AlVSe4, sheet by HSE (remark: doubtful: the step to a band edge, which was taken from another method's bands, may not hold here) => calculated band gap 0.00 eV
SnGeSi10 in Cm, +2.4% biaxial strain in the (001) plane by PBE0@PBE => calculated band gap 1.45 eV